First-principles data

Compound; Symmetry; Case; Functional; Calculated band gap [eV]; lab value
TiWRuAg; P4mm; -; DFT-PBE; 0.00; -
TaWSi; P3m1; on the lattice of TaNbSi; DFT-r2SCAN; 0.00; -
tiemannite (HgSe); -; -; DFT-HSE06; 0.00; band gap 0.0 eV (zero-gap material)
antiperovskite Ni3CdN; -; +3% biaxial strain in the (001) plane; DFT-r2SCAN; 0.00; -